First-principles data

- stannite Cu2ZnSiTe4 in I-42m: DFT-HSE06 (remark: doubtful: it includes the strain energy of another functional's geometry) formation energy -0.31 eV per atom
- trigonal In$_{2}$Al$_{2}$NSb$_{3}$ in P3m1, #156: DFT-PBEsol formation energy 0.14 eV per atom
- monoclinic HgSn$_{3}$S$_{2}$Te$_{2}$ in Cm, #8: DFT-PBEsol formation energy -0.21 eV per atom
- monoclinic BiSbSeTe$_{2}$ in P2/m, #10: DFT (LDA) formation energy -0.22 eV per atom
- orthorhombic Sc$_{3}$SeS$_{2}$ in Cmcm, #63: DFT-r2SCAN formation energy -2.00 eV per atom
- tetragonal Zr$_{4}$Ti$_{4}$SiGe$_{3}$ in I4mm, #107: PET-MAD-S 1.6 (machine-learned potential) formation energy -0.81 eV per atom
- monoclinic BaAuO$_{2}$ in C2/m, #12: DFT (LDA) (remark: doubtful: it includes the strain energy of another functional's geometry) formation energy -1.81 eV per atom
- cubic K$_{2}$SrOsO$_{6}$ in Fm$\bar{3}$m, #225: SevenNet-l3i5+D3(BJ) (machine-learned potential) formation energy -1.70 eV per atom
- monoclinic CaMg$_{5}$N$_{4}$ in C2, #5: DFT-PBEsol formation energy -0.77 eV per atom
- rhombohedral Hf$_{2}$Mo$_{3}$Pt in R$\bar{3}$m, #166: r2SCAN+SOC formation energy -0.37 eV per atom
- tetragonal NbRhNi in I4mm, #107: PET-OMat-S (machine-learned potential) formation energy -0.31 eV per atom
- hexagonal Ti$_{3}$Cu$_{4}$Sn$_{2}$ in P$\bar{6}$2m, #189: vdW-DF3-opt1 formation energy -0.15 eV per atom